{"compound": "reaction star-C4* → CCC* + C* on Co/Si-terminated CoSi(100)", "system": "star-C4: three bare carbon atoms around a fourth", "method": "rev-vdW-DF2", "remark": "not checked against measurements; the surface itself rearranges", "reaction energy with each species adsorbed separately [eV]": 0.20}
{"compound": "a-HfO₂ with a surface OH coverage of 6.7 per nm²", "system": "reaction O-[C4H12NSi]* + Hf(MeCp)2Me2 → O-Hf(MeCp)2Me* + [C4H12NSi]Me (Hf(MeCp)2Me2 = dimethylbis(methylcyclopentadienyl)hafnium) at a full inhibitor layer of bis(dimethylamino)dimethylsilane (bound by SiMe2(NMe2)2 + H* → SiC4H12N* + C2H7N; 1.7 per nm²), less one molecule per cell,, supercell area of 1.19 nm²", "method": "ωB97M-V//r2SCAN+rVV10", "remark": "not checked against measurements; one patch of a glass that a learned potential made; other bonds change too", "reaction energy with the products still adsorbed, referenced to the separated reactants [eV]": -1.64, "E(separated products) − E(separated reactants) [eV]": -0.21}
{"compound": "reaction cyclo[CCHCHCHCH]* → cyclo[CCHCCHCH]* + H* on N-terminated ε-TaN(10-11)", "method": "optB88-vdW//rev-vdW-DF2", "remark": "not checked against measurements", "reaction energy with each species adsorbed separately [eV]": 0.24}
{"compound": "reaction TaBr₅* + SiI₃* → TaBr₄* + SiBrI₃* on the Si-terminated TaSi₂(101̄2) surface", "method": "optB88-vdW//rev-vdW-DF2", "remark": "this method puts whole depositions too far uphill", "reaction energy with each species adsorbed separately [eV]": 0.65}
{"compound": "the reaction CC(C)NH2* → CCNH2* + C* on Co(0001)", "method": "optB88-vdW//rev-vdW-DF2", "remark": "not checked against measurements", "reaction energy with each species adsorbed separately [eV]": 0.35}
{"compound": "pristine Cu(111)", "system": "reaction Zr(NMe2)4 → Zr(NMe2)3* + NMe2* (Zr(NMe2)4 = tetrakis(dimethylamido)zirconium) at a full inhibitor layer of acetic acid (bound by AcOH → C2H3O2* + ½ H2; 6.7 per nm²), supercell area of 1.48 nm²", "method": "r2SCAN+rVV10", "remark": "not checked against measurements; a surface atom is drawn up, over an unknown barrier; the inhibitors move aside, over an unknown barrier", "reaction energy with the products still adsorbed, referenced to the separated reactants [eV]": 0.40}
{"compound": "surface reaction SiBrCl₃_ads → SiCl₃_ads + Br_ads on C54-type TiSi₂(131) terminated by both Si and Ti atoms (axis convention a < b < c)", "method": "r2SCAN+rVV10//rev-vdW-DF2", "remark": "not checked against measurements", "reaction energy with each species adsorbed separately [eV]": -2.47}
{"compound": "reaction AlCpCl* → Al(Cp)* + Cl* on Al/Ir-terminated IrAl(110)", "method": "RPBE//rev-vdW-DF2", "remark": "this method puts whole depositions too far uphill", "reaction energy with each species adsorbed separately [eV]": 0.31}
{"compound": "amorphous SiO2 with 4.1 OH per nm²", "system": "reaction O-H* + SiH3(NiPr2) → O-SiH2(NiPr2)* + H2 (SiH3(NiPr2) = (diisopropylamino)silane), 1.45 nm² cell", "method": "optB88-vdW//r2SCAN+rVV10", "remark": "not checked against measurements; one patch of a glass that a learned potential made; the gaseous product is hardly bound there; the slab has a lower form", "reaction energy with the products still adsorbed, referenced to the separated reactants [eV]": -1.60}
{"compound": "Mo(NH₂)(CO)* dissociation to Mo(NH)(CO)* and H* on the Mo/N termination of β-Mo₂N(001)", "method": "rev-vdW-DF2", "remark": "this method puts whole depositions too far uphill", "reaction energy with each species adsorbed separately [eV]": 0.02}
{"compound": "amorphous Si₃N₄ surface with 4.3 NH₂ nm⁻² and 4.3 NH nm⁻²", "system": "reaction N-H* + SiCl4 → N-SiCl3* + HCl, supercell area of 1.16 nm²", "method": "optB88-vdW//r2SCAN+rVV10", "remark": "not checked against measurements; its edge-sharing tetrahedra may be unusually reactive; one patch of a glass that a learned potential made; the adsorbed by-product has given its proton to another atom; the slab has a lower form", "reaction energy with the products still adsorbed, referenced to the separated reactants [eV]": -1.94, "gaseous product desorption energy [eV]": 1.31}
{"compound": "WOF₃* → WF₃* + O* on the Si-terminated tetragonal WSi₂(112) surface", "method": "optB88-vdW//rev-vdW-DF2", "remark": "this method puts whole depositions too far uphill; the surface itself rearranges", "reaction energy with each species adsorbed separately [eV]": 0.70}
{"compound": "CH₂CHCHCH₂* + O* → CH₂CHCHCH* + OH* step on the (0001) surface of Ru", "method": "RPBE//rev-vdW-DF2", "remark": "not checked against measurements", "reaction energy with each species adsorbed separately [eV]": 0.39}
{"compound": "HI* + O* → OH* + I* on the silicon-terminated (111) surface of CoSi₂", "method": "RPBE//rev-vdW-DF2", "remark": "not checked against measurements", "reaction energy with each species adsorbed separately [eV]": -1.56}
{"compound": "HfAl₂O₅ (amorphous)", "system": "reaction Hf-O + H2O → Hf-OH + H-O of one molecule with one Hf-O bond, 3-bond average, typical sites", "method": "r2SCAN+rVV10", "remark": "this method missed its lab check on reaction energies; a learned potential made the glass; the search is unsure in glasses with a metal; many such bonds gave no path; at some sites the attacked bond doesn't fully break", "energy of the product minus that of the free molecule plus the empty glass [eV]": 0.01}
{"compound": "otherwise clean Si(001)-(2×1) surface", "system": "reaction CH3* + H* → CH4(g) (recombinative desorption) at neighbouring atoms of two dimers in one row (Si-CH3 and Si-H), surface supercell of 2.36 nm²", "method": "r2SCAN+rVV10", "remark": "not checked against measurements", "energy of reaction to the separated products [eV]": 1.77, "E_rxn, adsorbed final state, no desorption [eV]": 1.60, "ΔE_des of the gaseous product [eV]": 0.17}
{"compound": "amorphous Si₄₆N₃₂C₂₆H₂₈ (SiCN:H, [H] = 21 at.%)", "system": "reaction Si-C + NH3 → Si-NH2 + H-C of one molecule with one Si-C bond, scission of a representative 1.9 Å bond, with 2 N and 2 C around the attacked silicon and 2 H and 2 Si around the leaving carbon, whose other bonds lie 107°, 110° and 112° from it", "method": "PBE0-D3(BJ) on r2SCAN+rVV10 geometries", "remark": "the same calculation in r2SCAN+rVV10 missed its lab check on reaction energies; the glass is a bond-switching model; this glass's gap and easiest reactions may be those of defects", "energy of the product minus that of the free molecule plus the empty glass [eV]": 0.20}
{"compound": "native copper oxide modeled as Cu₂O(100) with 5.6 bridging OH nm⁻²", "system": "reaction TiCl4 → TiCl3* + Cl* (with one of the surface's OH pulled off it and onto the Ti, so that the unit has no bond to the surface), supercell area of 1.43 nm²", "method": "optB88-vdW//r2SCAN+rVV10", "remark": "not checked against measurements; a product has no bond to the surface, and might desorb", "reaction energy with the products still adsorbed, referenced to the separated reactants [eV]": -1.58}
{"compound": "amorphous Si₃₆N₂₂C₂₈H₅₄ (SiCN:H, [H] = 39 at.%)", "system": "reaction Si-C + H2O → Si-OH + H-C of one molecule with one Si-C bond, lowest obtained in a survey of bonds of the same type", "method": "rev-vdW-DF2 on r2SCAN+rVV10 geometries", "remark": "the same calculation in r2SCAN+rVV10 missed its lab check on reaction energies; the glass is a bond-switching model", "energy of the product minus that of the free molecule plus the empty glass [eV]": -1.97}
{"compound": "hydrogen-transfer step H₂O* + Me-amd* → OH* + HMe-amd* over Ir(111)", "system": "HMe-amd: N,N'-dimethylacetamidine, Me-amd: N,N'-dimethylacetamidinate", "method": "r2SCAN+rVV10//rev-vdW-DF2", "remark": "not checked against measurements", "reaction energy with each species adsorbed separately [eV]": 0.34}
{"compound": "the reaction CH3CH2NHCH3* → CH3CHNHCH3* + H* on Ni/Si-terminated NiSi(111)", "method": "rev-vdW-DF2", "remark": "not checked against measurements", "reaction energy with each species adsorbed separately [eV]": -0.34}
{"compound": "Ru(PF₃)₄(a) → Ru(PF₃)₃(a) + PF₃(a) at the Al-terminated RuAl(100) surface", "method": "RPBE//rev-vdW-DF2", "remark": "this method puts whole depositions too far uphill; an adsorbate has partly split", "reaction energy with each species adsorbed separately [eV]": -2.15}
{"compound": "H elimination from cyclo[CCH₂CH₂CHCHCH₂CH₂CH]* to give cyclo[CCH₂CHCHCHCH₂CH₂CH]* + H* on the Si-terminated (011) face of IrSi (b < a < c)", "method": "optB88-vdW//rev-vdW-DF2", "remark": "not checked against measurements", "reaction energy with each species adsorbed separately [eV]": -0.07}
{"compound": "H-transfer step from adsorbed BH₃ to the Mo(110) surface, BH₃* → BH₂* + H*", "method": "rev-vdW-DF2", "remark": "not checked against measurements", "reaction energy with each species adsorbed separately [eV]": -0.20}